Simulation summary

| compound | system | theory | remark | oxygen-17 quadrupolar coupling C_Q [MHz] |
|---|---|---|---|---|
| amorphous Ga-Zn oxide (Ga:Zn = 1:5) | O atom (bonded to 4 Zn at 1.90 to 1.99 Å), defect-free, quenched sample 7 | LAK on r2SCAN geometries | such values missed their lab check; a learned potential made the glass | 2.34 |
| amorphous In-Ga oxide (In:Ga = 1:5) | O atom (bonded to 1 In and 3 Ga; 3.63 Å from the defect) at interstitial H (charge -1; as a hydroxyl; nearest metals Ga at 2.3 Å, Ga at 2.6 Å, In at 2.7 Å, Ga at 2.8 Å and Ga at 3.1 Å) | LAK on r2SCAN geometries | such values missed their lab check; a learned potential made the glass; metals trap two of the electrons, and in HSE06 such forms are almost never as stable as charge +1 | 2.96 |
| amorphous In-Zn oxide (In:Zn = 1:2) | O atom (bonded to 3 In and 2 Zn at 2.15 to 2.53 Å), defect-free, quenched sample 7 | LAK on r2SCAN geometries | such values missed their lab check; a learned potential made the glass | -1.53 |
| amorphous In-Ga-Zn oxide (In:Ga:Zn = 2:3:1) | O atom (bonded to 1 In and 2 Ga; 2.37 Å from the defect) at interstitial H (charge -1; as H on metal; nearest metals Ga at 1.5 Å, Ga at 2.5 Å, Ga at 2.7 Å, In at 2.9 Å and In at 3.2 Å) | HSE06 on r2SCAN geometries | such values missed their lab check; a learned potential made the glass; usually not the lowest form at this charge | 4.73 |